First-principles data

## SiGeO4 (I-4), +5.4% shear strain between [100] and [001]
HSEsol results
calculated band gap: 6.69 eV